Computed values

Q: What does DFT-PBEsol give for tetragonal Rb2SBr4 [I4/mmm, no. 139]?
A: The G_VRH is 6.05 GPa, the polycrystalline Young's modulus (Hill) is 15.16 GPa, the C11 is 18.12 GPa, the C12 is 5.32 GPa and the C13 is 6.76 GPa.

Task: estimate the TM result for AgCu [P4/nmm].
Answer: average volume per atom 14.0 Å³/atom

Q: What does SOGGA give for monoclinic Ba2Sr3Pt [C2/m, no. 12]?
A: The density of states within about 0.4 eV of the Fermi energy is 1.012 states/eV per atom.

Task: estimate the DFT-HSE06 result for monoclinic LiLu2RuO6 [P2_1/c, no. 14] (-2.4% [010] uniaxial strain, lateral dimensions fixed).
Answer: calculated bandgap 2.20 eV

Task: estimate the r²SCAN+D3(BJ) result for gamma-indium(II) selenide [R3m, no. 160].
Answer: average volume per atom 29.6 Å³/atom

Q: What does DFT-r2SCAN give for rhombohedral PbSi3Ge4 [R3m, no. 160] (-0.75% (0001) biaxial strain)?
A: The lattice parameter a is 4.008 angstrom, the c lattice constant is 40.28 angstrom, the mass per unit volume is 5.173 g/cm^3, the average nearest-neighbor distance is 2.430 angstrom, the smallest first-neighbour distance of silicon is 2.374 angstrom and the d_max from Si to its first coordination shell is 2.440 angstrom.

Task: estimate the DFT-r2SCAN result for tetragonal HfTa2Ru3 [P4/mmm, no. 123].
Answer: c-axis resistivity scaling figure of merit (ρ_0λ) 17.18 10⁻¹⁶ Ω m²

Q: What does MACE-MPA-0 (machine-learned potential) give for cubic trichromium silicide [Fm-3m, no. 225] (same cell size and shape as Co3Si)?
A: The lowest optical phonon frequency at Γ (imaginary shown as negative) is 179.6 1/cm.